Computed values

| Formula | Space group | System | Method | Remark | Result | expt. |
|---|---|---|---|---|---|---|
| Pb6S3SeTe2 | C2/m, No. 12 | - | PBE | - | min. optical phonon freq. at Γ (imag. as negative) -26.88 1/cm | - |
| TiPt2NiSi4 | Pm | -2% biaxial strain in the (010) plane | PBEsol | - | atomic volume 14.2 A^3/atom | - |
| Mg2CdZn2Te5 | Imm2 | -1.5% biaxial strain in the (010) plane | PBEsol | - | atomic volume 30.7 A^3/atom | - |
| BaO6ScSrTa | F-43m, No. 216 | - | MACE-MPA-0 (machine-learned potential) | - | atomic volume 14.0 A^3/atom | - |
| ClK | Fm-3m, No. 225 | at 3 GPa | rev-vdW-DF2 | - | electron effective mass m* 0.42 m_0 | ClK (Fm-3m) at ambient pressure: electron mass = 0.922 m_e (polaron mass, cyclotron resonance) |
| GaTe | - | 2D sheet, both in-plane lattice constants changed by +1.6% | HSE06 | - | calculated direct band gap 2.029 eV | - |
| ordered Mg0.5Zn0.5O | R-3m, No. 166 | under biaxial strain of -0.5% in the (0001) plane | PBE | without LO-TO splitting | maximum zone-center phonon frequency (no LO-TO splitting) 534 1/cm | - |
| CaO6SrTi2 | I4mm, No. 107 | - | MACE-MPA-0 (machine-learned potential) | - | ΔEf -3.27 eV atom⁻¹ | - |
| Ag3Sb | Pmm2 | +1.5% biaxial strain in the (001) plane | r2SCAN | - | DOS within ~0.2 eV of EF 0.296 states/eV per atom; mean Fermi speed 9.335 10⁵ m/s; energy difference ΔE with respect to the unstrained lattice 2.305 meV per atom; average in-plane normal stress (+ tensile, − compressive) 1.162 GPa | - |
| Cu2ZnSnS4 | P4mm | - | LDA | doubtful: the k-mesh, or the interpolation on it, may be too coarse | DOS within ~0.2 eV of EF 0.346 states/eV per atom | - |
| CN2NbTa2 | Pm, No. 6 | under biaxial strain of +3% in the (100) plane | LDA | - | DOS within ~0.2 eV of EF 0.254 states/eV per atom | - |
| In | Fm-3m | - | PET-OMat-S (machine-learned potential) | - | C11 26.82 GPa; C12 38.37 GPa; C44 21.04 GPa | - |
| Pb8Cd2S5Te5 | Cm | +1% uniaxial strain along [100] | PBE | doubtful | hole effective mass (harmonic mean over directions) 0.576 m_0 | - |
| NiPt | Pm-3m, No. 221 | - | LDA | - | atomic volume 12.5 A^3/atom | - |
| CdMnSe2 | C2/m, No. 12 | +1% (010) biaxial strain, out-of-plane dimension fixed | PBEsol | - | magnetization M 0.00 μ_B/atom | - |
| AgNb | Cmme, No. 67 | - | PBEsol | - | DOS within ~0.2 eV of EF 0.596 states/eV per atom; mean Fermi speed 5.405 10⁵ m/s; unscreened plasma energy averaged over polarisation directions 5.841 eV; mean ρ0 × λ over crystal directions 9.333 10⁻¹⁶ Ω m² | - |
| GaAlNP | P3m1 | -2% uniaxial strain along [11-20] | MACE-MPA-0+D3(BJ) (machine-learned potential) | - | energy difference ΔE with respect to the unstrained lattice 2.038 meV per atom; σ (uniaxial, tension positive) -2.124 GPa | - |
| ordered Ta0.25Nb0.75P | C2, No. 5 | +3% (010) biaxial strain, out-of-plane dimension fixed | PET-OMAD-S (machine-learned potential) | - | energy difference ΔE with respect to the unstrained lattice 37.03 meV per atom; average in-plane normal stress (+ tensile, − compressive) 12.06 GPa | - |
| Al4Ga3InN8 | Cm, No. 8 | - | r2SCAN | - | atomic volume 11.4 A^3/atom | - |
| Al2BaHfO6 | P4/mmm, No. 123 | - | LDA | - | calculated band gap Eg 1.99 eV | - |
| InS | C2/m, No. 12 | at 1.5 GPa | PBE+D3(BJ) | - | cell parameter a 11.80 angstrom; unit cell dimension b 3.939 angstrom; unit-cell edge length c 3.939 angstrom; D_calc 5.655 g/cm^3; mean nearest-neighbor separation 2.526 angstrom; mean bond length between the S site and its 3 nearest neighbours 2.706 angstrom | InS (Pnnm) at ambient pressure: density = 5.18 g/cm³ |
| Br6Cs2MgPb | P4/mmm, No. 123 | - | PET-OMat-S (machine-learned potential) | - | min. optical phonon freq. at Γ (imag. as negative) -106.5 1/cm | - |
| Cu2GaInO4 | P-6m2, No. 187 | - | r2SCAN+D4 | - | ΔEf -1.39 eV atom⁻¹ | - |
| AgZn2GaS4 | Pmn21 | - | PET-OMAD-S (machine-learned potential) | - | incompressibility 73 GPa | - |
| Al2BiLuO6 | P4/mmm, No. 123 | - | MACE-MPA-0+D3(BJ) (machine-learned potential) | - | atomic volume 10.2 A^3/atom | - |
| InLiO | P4/mmm, No. 123 | under biaxial strain of -0.75% in the (001) plane | PBEsol | - | DOS within ~0.2 eV of EF 0.151 states/eV per atom; mean Fermi speed 7.753 10⁵ m/s; energy difference ΔE with respect to the unstrained lattice 0.985 meV per atom; average in-plane normal stress (+ tensile, − compressive) -1.226 GPa | - |
| Mo2S8VW | P3m1, No. 156 | - | PBE | - | magnetization M 0.06 μ_B/atom | - |
| Ni3O6S | R-3, No. 148 | - | PBE+U | - | cell parameter a 8.225 angstrom; unit-cell edge length c 9.871 angstrom | - |
| Ga3N8V3 | P-6, No. 174 | under biaxial strain of -2% in the (0001) plane | PBEsol | - | energy difference ΔE with respect to the unstrained lattice 8.945 meV per atom; average in-plane normal stress (+ tensile, − compressive) -5.364 GPa | - |
| Mo2SSe7W2 | P3m1, No. 156 | under biaxial strain of -0.8% in the (0001) plane | PBE+D3(BJ) | - | strain perpendicular to the (0001) plane 0.316 % | - |
| TiMoCN | R3m | - | SevenNet-0 (machine-learned potential) | without LO-TO splitting | maximum zone-center phonon frequency (no LO-TO splitting) 518 1/cm | - |
| cubic O3SnTi | Pm-3m, No. 221 | - | B3LYP | - | calculated direct band gap 2.435 eV | - |